First-principles data

1. Ba3Sr(O2)4 (Cmmm), element: O: an NMR calculation (GIPAW in r²SCAN-L, calibrated on measured shifts) mean ¹⁷O isotropic chemical shift 292 ppm